DFT results

Compound	Symmetry	Case	Functional	Remark	N(E) within ~0.2 eV of EF [states/eV per atom]	Degree of spin polarisation around EF [%]	Largest local spin magnetic moment μ_spin [μB]
Mn-Fe-Pt-Ni compound Mn3Fe3Pt2Ni2	P4mm	at 1.5 GPa	r2SCAN	-	0.607	-21.89	3.813
V-Fe-Al compound V4Fe5Al	P4/mmm	-	r2SCAN	doubtful: the cells may be in different spin or electronic states, so their differences needn't come from the stated change	0.642	38.15	2.272